Simulation summary

Formula	Case	Theory	Remark	Result
a-Si3N4 surface bearing 4.3 NH2 groups and 4.3 NH groups per nm²	reaction N-H* + Hf(NO3)4 → N-Hf(NO3)3* + HNO3 at a full inhibitor layer of acetylacetone (enol) (bound by Hacac + NH2* → C5H7O2* + NH3; 3.4 per nm²), less one molecule per cell,, surface cell area 1.16 nm², p = 10 Pa	transition-state theory on HSE06-D3(BJ)//r2SCAN+rVV10	not checked against measurements; from a constrained structure, not a true saddle; its edge-sharing tetrahedra may be unusually reactive; one patch of a glass that a learned potential made; the slab has a lower form; the true top may be higher; with estimated vibrations	log10 of the net rate per site in s⁻¹, ignoring competing reactions (150 °C) -23.0; log10 of the net rate per site in s⁻¹, ignoring competing reactions (250 °C) -19.1; log10 of the net rate per site in s⁻¹, ignoring competing reactions (350 °C) -16.6
a-SiO2 with a surface OH coverage of 4.1 per nm²	reaction O-[C5H15N2Si]* + MoO2Cl2 → O-MoOCl2(O[C5H15N2Si])* at a full inhibitor layer of tris(dimethylamino)(methyl)silane (bound by SiMe(NMe2)3 + H* → SiC5H15N2* + C2H7N; 1.4 per nm²), less one molecule per cell,, surface cell area 1.45 nm², p = 10 Pa	transition-state theory on optB88-vdW//r2SCAN+rVV10	not checked against measurements; one patch of a glass that a learned potential made; the product can fall back, so it assumes a further step that takes 1 s; the slab has a lower form; with estimated vibrations	log10 of the net rate per site in s⁻¹, ignoring competing reactions (250 °C) -13.6; log10 of the net rate per site in s⁻¹, ignoring competing reactions (400 °C) -12.9; log10 of the net rate per site in s⁻¹, ignoring competing reactions (550 °C) -13.2
clean Ru(0001)	reaction PC4H11O3* + PC4H10O3* → P2C8H19O5* + H2O* at a full inhibitor layer of butylphosphonic acid (bound by BuPO3H2 → PC4H10O3* + ½ H2; 5.7 per nm²), 1.57 nm² supercell	transition-state theory on optB88-vdW//r2SCAN+rVV10	r2SCAN+rVV10 missed its lab check on layers' densities and losses; a lower path may exist; faster ways of decomposing weren't searched; other bonds change too; the product can fall back, so it assumes a further step that takes 1 s; the products may lie far above their lowest places	log10 of the net rate per site in s⁻¹, ignoring competing reactions (150 °C) -12.7; log10 of the net rate per site in s⁻¹, ignoring competing reactions (250 °C) -10.2; log10 of the net rate per site in s⁻¹, ignoring competing reactions (350 °C) -8.5; log10 of the net rate per site in s⁻¹, ignoring competing reactions (450 °C) -7.3
pristine TiN(100)	reaction Ru(EtCp)2 → C14H17Ru* + H* (by C-H scission, on the surface's metal atoms; Ru(EtCp)2 = bis(ethylcyclopentadienyl)ruthenium) at a full inhibitor layer of butanethiol (bound by BuSH → C4H9S* + ½ H2; 5.6 per nm²), surface cell area 1.78 nm², p = 10 Pa	transition-state theory on r2SCAN+rVV10	not checked against measurements; from a constrained structure, not a true saddle; its electronic state is in doubt; the final products' energy is unknown; the inhibitors move aside, over an unknown barrier; the reference layer relaxed to a lower form; with estimated vibrations	log10 of the net rate per site in s⁻¹, ignoring competing reactions (150 °C) -44.7; log10 of the net rate per site in s⁻¹, ignoring competing reactions (250 °C) -36.3; log10 of the net rate per site in s⁻¹, ignoring competing reactions (350 °C) -30.6